* YScCu2 [Fm-3m]: PBE formation energy from the elements -0.25 eV atom⁻¹